DFT results

r2SCAN predicts that a neutral missing Si atom (site 1 of 6) in C5GeSi6 in Pm, #6 (24-atom supercell) has a mean outward shift of the defect site's first shell of neighbours of 0.013 Å and a largest shift of a host atom of 1.843 Å.
r2SCAN gives a neutral missing Pb atom (site 3 of 3) in Pb3S4Sn in P21/m, #11 (32-atom supercell) a mean outward shift of the defect site's first shell of neighbours of 0.172 Å and a largest shift of a host atom of 0.467 Å.
r2SCAN predicts that a neutral missing Mg atom in Al2Au4CuMg in R-3m, #166 (32-atom supercell) has a mean outward shift of the defect site's first shell of neighbours of -0.129 Å and a largest shift of a host atom of 0.151 Å.
r2SCAN predicts that a neutral Pt vacancy in Pt2Pd3 in I4/mmm (25-atom cell) has a mean outward shift of the defect site's first shell of neighbours of -0.040 Å and a largest shift of a host atom of 0.067 Å.
r2SCAN predicts that a neutral Mg antisite on the Zr site (next to 4 Hf and 8 Zr) in HfMgZr6 in P4/mmm, #123 (32-atom supercell) has a mean outward shift of the defect site's first shell of neighbours of -0.003 Å and a largest shift of a host atom of 0.023 Å.
r2SCAN+D3(BJ) predicts that a neutral missing Al atom in Al2Cl8V in C2/c, #15 (44-atom supercell) has a mean outward shift of the defect site's first shell of neighbours of 0.111 Å and a largest shift of a host atom of 1.515 Å.
r2SCAN+D3(BJ) gives a neutral missing Se atom (site 2 of 5) in ordered Hf0.6Ti0.4Se2 in P-3m1, #164 (45-atom supercell) a mean outward shift of the defect site's first shell of neighbours of 0.361 Å and a largest shift of a host atom of 0.388 Å.
r2SCAN gives a neutral Zn vacancy in Y4ZnSe3 in I4/mmm (32-atom cell) a mean outward shift of the defect site's first shell of neighbours of 0.101 Å and a largest shift of a host atom of 0.117 Å.